low-density a-InGaZnO4 model with ρ = 5.53 g·cm⁻³, In atom (with a share of the trapped electrons; neighbours O at 2.15, 2.21 and 2.26 Å; nearest metal Zn at 3.05 Å; 1.56 Å from the defect) at an O vacancy (charge 0; the missing O was bonded to 2 In and 1 Zn; nearest metals In at 1.6 Å, In at 1.9 Å, Zn at 3.4 Å, Zn at 3.4 Å and Zn at 3.5 Å)
functional: r2SCAN
remark: not checked against measurements; a learned potential made the glass; with the core hole its sign may differ
initial-state ΔBE(In 1s) vs. the In mean in the defect-free film: 0.48 eV
ΔEB(In 1s, initial state) with respect to the same site in the defect-free cell: 0.62 eV